compound, case, method, remark, result
bare (100) face of MgO, "surface Mg atom (bonded to 4 O, and to F of the adsorbate; level with the adsorbate-free surface's top heavy atom; one of 3 alike) beside reacted XeF2 (split into Xe (with no bond to the surface) and 2 × F (on Mg)), coverage = 0.71/nm2", PBEsol ΔSCF on r2SCAN+rVV10 geometries, "its lab check passed, but had no case like this; other products may be lower", core-level Mg 2p3/2 binding-energy shift (relative to the substrate's own line) 1.09 eV
a-In-Zn-O (cation ratio In:Zn = 1:5), "Zn atom (neighbours O at 2.00, 2.02 and 2.08 Å; H at 1.67 Å; nearest metal Zn at 2.58 Å; 1.67 Å from the defect) at an O vacancy holding one H (charge -1; as H on metal; the missing O was bonded to 4 Zn; nearest metals Zn at 1.7 Å, Zn at 1.8 Å, Zn at 1.9 Å, Zn at 2.1 Å and Zn at 3.2 Å)", r²SCAN, "not checked against measurements; a learned potential made the glass; it may ionize in a larger cell; metals trap two of the electrons, and in HSE06 such forms are almost never as stable as charge +1; without the cell's charged background, about 0.2 eV higher per unit of positive charge; with the core hole its sign may differ", initial-state Zn 1s binding-energy shift (relative to its element's mean in the defect-free film) 0.55 eV; initial-state Zn 1s binding-energy shift (relative to the same atom without the defect) 0.59 eV
[TiO(C6H5O3)(OH)3]²⁻(aq), "distorted octahedral, singlet, ligand bound by 1 carbonyl O and 1 phenolic O; ligand, in any protonation state: maltolate", B3LYP-D4/C-PCM with no outer waters, -, bond length from Ti to the ligand's phenolic O 2.088 Å; bond length from Ti to the ligand's carbonyl O 2.600 Å; bond length from Ti to oxo 1.691 Å; shortest bond length from Ti to hydroxide 1.980 Å; longest bond length from Ti to hydroxide 1.992 Å
monoclinic HfO2(001) between TiN(111) electrodes, "interstitial H (0.9 Å outside the electrode's outer plane; nearest its centre are H at 0.0 Å, Ti at 1.9 Å and Ti at 2.0 Å) in a stack", PBEsol on r2SCAN geometries, atoms' shifts narrowly missed their lab check; one small model of the interface, initial-state O 1s binding-energy shift caused by the defect (one atom 3.4 Å from the defect's centre) 0.03 eV; initial-state Ti 2p binding-energy shift caused by the defect (one atom 3.7 Å from the defect's centre) 0.00 eV